Calculated properties

Pb4 Se2 Sn1 Te3 [R-3m], (0001) plane strained biaxially by +1.5% / hybrid DFT (HSE06) / unit-cell parameter a: 4.552 Å / c: 54.12 Å / theoretical density: 7.635 g/cm3 / mean nearest-neighbor separation: 3.171 Å / smallest first-neighbour distance of tin: 3.079 Å / first-shell Sn bond distance (max.): 3.079 Å
Ba3SrMg2Si4O14 [Cm] / hybrid DFT (HSE06) / unit-cell parameter a: 11.50 Å / lattice parameter b: 11.61 Å / c: 5.353 Å / theoretical density: 4.111 g/cm3 / mean nearest-neighbor separation: 1.820 Å / β angle of the conventional unit cell: 90.47 °